Simulation summary

hybrid DFT (HSE06) predicts that beta-HfMo2O8 in C2/c has a theoretical E_gap of 4.4 eV.

DFT (r2SCAN) predicts that Ti4N3 in I4/mmm has a theoretical E_gap of 0.0 eV.

r2SCAN+rVV10 predicts that In₁₂Sn₅Te₁₂ in I4̄3m has a shear modulus μ of 16 GPa and a Young's modulus E of 41 GPa.

r2SCAN+U+rVV10 predicts that MgNi4O8 in R-3m has a shear modulus μ of 75 GPa and a Young's modulus E of 188 GPa.

DFT (r2SCAN) gives Tb₂CdTe₄ in Fd3̄m a bulk modulus K of 45 GPa.

r2SCAN, against HSE06's band edges predicts that Cu on Mg's site in rock-salt MgS in Fm-3m has a donor CTL below the CB minimum of 3.09 eV, an acceptor level above the VBM of 1.56 eV and a depth of the deepest Cu level of 1.56 eV.

DFT (r2SCAN) predicts that LiNiSn in Pmmn has a shear modulus μ of 37 GPa and a Young's modulus E of 98 GPa.

r2SCAN+U+rVV10 gives V2Si2O8(OH)2·H2O in P-1 a bulk modulus K of 29 GPa.